According to r2SCAN+rVV10//rev-vdW-DF2, N2O adsorbed on the (0001) surface of ruthenium precovered with 1.3 dmbd per nm² (1.59 nm² cell, dmbd: 2,3-dimethylbutadiene) (remark: the same calculation in rev-vdW-DF2 missed its lab check on clean surfaces) has a binding energy to the surface (negative if bound) of -1.55 eV. According to r2SCAN, a free-standing 3.11 nm thick (111) film of Ir in Fm-3m (14 atomic layers, with 7.8 N atoms/nm² adsorbed in an ordered layer on the top face, 300 K, current along [10-1]) (remark: not checked against measurements; the adsorbed layer is unstable against desorbing as molecules) has a ballistic conductance per width G/W at -0.2 eV relative to the Fermi level of 59.0 G₀/nm, a ballistic conductance per width G/W at -0.1 eV relative to the Fermi level of 59.9 G₀/nm, a ballistic conductance per width G/W at +0.1 eV relative to the Fermi level of 57.9 G₀/nm and a ballistic conductance per width G/W at +0.2 eV relative to the Fermi level of 56.7 G₀/nm.